Calculated properties

Calculations on Ti migration along the hcp Ru (10-11)[1-210] symmetric tilt GB with RPBE (remark: the same calculation in r2SCAN missed its lab check) yield a ΔE for moving the solute from its most stable bulk Ru site to the segregation site (negative = downhill) of -0.25 eV.